Computed values

Calculations on the etch step CCl4(g) → CCl3 (near the surface, with no covalent bond to it) + Cl (on 2 Hf), where the CCl3 is held as a cation (CCl4 breaking its C-Cl bond) on bare monoclinic HfO2(001) (1.06 nm² cell) with rev-vdW-DF2//r2SCAN+rVV10 (remark: not checked against measurements; the surface is metastable, as it has a lower form) yield an intrinsic barrier from the adsorbed state of 0.51 eV, a TS energy relative to separated reactants of 0.01 eV and an overall activation energy, taken as the largest climb from any state to a later one of 0.52 eV.
With LC-ωPBE-D3(BJ)/SMD//B3LYP-D4 with no outer waters, we obtain for the aqueous conversion of [Co(NH3)3(H2O)3]²⁺ (octahedral, quartet) to [Co(NH3)3(H2O)3]²⁺ (octahedral, doublet) (remark: not checked against measurements) a change in standard Gibbs free energy at 25 °C of 23.2 kJ/mol.